DFT results

We ran r²SCAN on Tb3Mg11Ru2 (P-3m1) (remark: 4f moments left out; the magnetic order is undecided) and found that its net spin moment is 0.03 μ_B/atom.
We ran r²SCAN on SrCeN2 (Pmm2) and found that its net spin moment is 0.00 μ_B/atom.
When La2LuAlO6 (R-3) is calculated with r²SCAN, the net spin moment is 0.00 μ_B/atom.
We ran r²SCAN on RbMn2CrO6 (C2/m) (remark: the magnetic order is undecided) and found that its net spin moment is 0.30 μ_B/atom.
When NaLiAl2Te4 (I-4) is calculated with HSE, the net spin moment is 0.00 μ_B/atom.
When La2O3 (Pnma) is calculated with r²SCAN, the net spin moment is 0.00 μ_B/atom.
When BaMg4GeSb2 (R-3m) is calculated with r²SCAN, the net spin moment is 0.00 μ_B/atom.
When CuCoF6 (Pnn2) is calculated with r²SCAN, the net spin moment is 0.00 μ_B/atom.